Ni5Ti (No. 65) was studied in DFT (r2SCAN), where its crystal density equals 8.534 g/cm³, its average nearest-neighbour interatomic distance equals 2.472 Å, its a-axis lattice constant equals 3.530 Å, its cell length b equals 10.56 Å, its cell parameter along the c axis equals 3.562 Å and its mean bond length between the Ni site and its 12 nearest neighbours equals 2.500 Å.
PbInTe (No. 166) was studied in r²SCAN+rVV10, where its crystal density equals 6.623 g/cm³, its average nearest-neighbour interatomic distance equals 2.878 Å, its a-axis lattice constant equals 4.516 Å, its cell parameter along the c axis equals 38.30 Å and its mean bond length between the Pb site and its 4 nearest neighbours equals 2.886 Å.